Calculated properties

compound, case, method, remark, result
"cleavage by two HF of the Si–N bond of Si(OSiH3)2(NH2)–NHSiH3, a silicon oxynitride cluster, in aqueous medium", "3 extra explicit H2O, [preassociated etchant] = 1 M, associative mechanism", PBE0-D3(BJ)/SMD//B3LYP-D4, this method missed its lab check, ΔG of the product complex vs. separated reactants (25 °C) -51.9 kJ/mol
monoclinic zirconium oxide, "defect pair of substitutional Y on the Zr site and an O vacancy, ground-state configuration in each charge state", r2SCAN meta-GGA, not checked against measurements, relaxation volume of the defect with charge 0 4.5 Å^3
tetragonal lead titanium oxide, substitutional Li on the Pb site, HSE06 hybrid DFT, -, "d_min(Li–O), q = -1 2.01 angstrom; lithium displacement from the lattice site in the -1 charge state 0.96 angstrom"
"Ge(100)-p(2×2) (clean, buckled dimers)", "intact adsorbed hexafluorobutadiene, adsorption density 0.78 nm⁻²", r2SCAN on r2SCAN+rVV10 geometries, -, ΔE_vac relative to the adsorbate-free surface 0.56 eV
layered hexagonal (held flat) ZnS with Mg on 8.33% of the cation sites, "stress-free, one quasi-random Zn44Mg4S48 cell", r2SCAN meta-GGA, not checked against measurements, ΔE vs. wurtzite (B4) 323.2 meV per formula unit
amorphous Ga-Zn oxide (Ga:Zn = 1:2), "O atom (bonded to 1 Ga and 2 Zn at 1.83 to 1.96 Å) (the lower in coupling of 2 such), defect-free, quenched sample 7", r2SCAN meta-GGA, "such values missed their lab check; a learned potential made the glass; the sign means little, as η is near 1", electric quadrupole coupling constant C_Q of the O-17 nucleus -3.75 MHz; quadrupolar asymmetry 0.96
the reaction SiF4* → SiF3* + F* on Si-terminated IrSi(011) (axes b < a < c) precovered with 15.3 Si per nm², 1.57 nm² cell, RPBE//rev-vdW-DF2, the surface itself rearranges; the layer is metastable; DFT didn't follow the whole path, "reverse activation energy relative to the separately adsorbed products 2.20 eV; E_a,app (from the gas-phase reactant) 1.14 eV"
diffusion of the pair of substitutional Al and a vacancy on Si sites along the Σ3 (111)[1-10] symmetric tilt grain boundary in fluorite NiSi2, -, r2SCAN meta-GGA, not checked against measurements, "migration energy along [1-10] 1.58 eV; migration energy along [11-2] 1.58 eV; lowest-direction migration energy relative to bulk 0.14 eV; migration barrier in the easiest direction minus the bulk's, plus the segregation energy 1.64 eV"
vacancy–substitutional complex V_S–Ni_W in a freestanding 2H-WS2 sheet, -, HSE06 hybrid DFT, "such sites, shapes and spins missed their lab check", "shortest Ni–S bond length, charge state -1 2.19 angstrom; Ni Bader charge, charge state -1 0.55 e; total magnetic moment (spin only) in charge state -2 2 μ_B; shortest Ni–S bond length, charge state -2 2.33 angstrom; Ni Bader charge, charge state -2 0.67 e"
zircon-type ZrSiO4, "defect pair of substitutional Al on the Si site and a H interstitial, charge state 0, C1 symmetry", RPBE at r2SCAN's lattice, -, "d(H–O) at the defect 0.993 angstrom; H···A distance (A = nearest acceptor faced by the defect H, here O) 1.9 angstrom"
amorphous GaZnO_x (Ga/Zn = 1/5), "O atom (bonded to 4 Zn; 2.97 Å from the defect) at an O vacancy (charge +2; the missing O was bonded to 1 Ga and 2 Zn; nearest metals Ga at 1.8 Å, Zn at 2.1 Å, Zn at 2.5 Å, Zn at 3.2 Å and Zn at 3.6 Å)", HSE06 on r2SCAN geometries, such values missed their lab check; a learned potential made the glass, electric quadrupole coupling constant C_Q of the O-17 nucleus 3.79 MHz
+3.0% biaxially strained clean GaAs(110), "neutral P atom on As's site, 1.44 nm² supercell", RPBE//r2SCAN+rVV10, r2SCAN+rVV10 missed its lab check, "E_seg (layer 6 → top layer), negative if favorable 0.18 eV; E_seg(6→2), negative = favourable -0.01 eV; segregation energy from the 6th to the 3rd atomic layer, negative if favorable 0.03 eV; energy of the atom in the fourth layer relative to the sixth layer 0.00 eV"
Al2O3 on cation-terminated In0.5Ga0.5As(001), Ga atom (bonded to 1 O at 1.83 Å and 2 As at 2.40 to 2.49 Å; 0.0 Å from the defect's centre; 0.8 Å into the In0.5Ga0.5As from the interface) at a Ga dangling bond (backed by two As and one O) (charge +1; 0.8 Å into the In0.5Ga0.5As from the interface) in a stack, HSE06 hybrid DFT, one small model of the interface; the alloy is an ordered stand-in, ground-state intrinsic atomic orbital (IAO) charge on the gallium atom 0.63 e
"In-Ga-Zn oxide (amorphous, 2:3:1 metal atomic ratio)", "In atom (bonded to 5 O; 2.20 Å from the defect) at an O vacancy (charge +2; the missing O was bonded to 3 In; nearest metals In at 2.2 Å, In at 2.4 Å, In at 2.7 Å, Ga at 2.8 Å and Zn at 3.3 Å)", r2SCAN meta-GGA, "such values missed their lab check, which had only other elements; a learned potential made the glass", indium-115 quadrupolar coupling C_Q 213 MHz; quadrupolar asymmetry 0.80
perovskite BaTiO3 supercell of 8 formula units with 1 Ti replaced by In and another 1 by Nb, "most stable configuration found, fully relaxed, monoclinic Cm, pseudocubic a ≤ b ≤ c", PBEsol on r2SCAN+rVV10 geometries, not checked against measurements, site-averaged aa component of the O Born effective charge tensor -2.94 e; average Born effective charge of O along the b axis -2.94 e; mean Z*_cc(O) -2.79 e
gaseous ScCl3(SMe2), name: trichloro(dimethyl sulfide)scandium, binary-encounter-Bethe (BEB) theory on G0W0 levels//ωB97X-D3(BJ), not checked against measurements, electron-impact ionisation rate coefficient for Maxwellian electrons at kT = 2 eV 4.9e-16 m³/s; electron-impact ionisation rate coefficient for Maxwellian electrons at kT = 3 eV 4.6e-15 m³/s; electron-impact ionisation rate coefficient for Maxwellian electrons at kT = 5 eV 3.2e-14 m³/s; electron-impact ionisation rate coefficient for Maxwellian electrons at kT = 10 eV 1.7e-13 m³/s